Compound & Space group & Functional & Result \\
\hline
IrB2 & P63/mmc & r2SCAN+rVV10 & density 12.54 g/cm³; cohesive energy 6.79 eV/atom; states at Fermi level 0.37 per eV per atom \\
ThZnN2 & P3m1 & r2SCAN & density 8.67 g/cm³; energy above competing phases 104 meV/atom; cohesive energy 5.27 eV/atom \\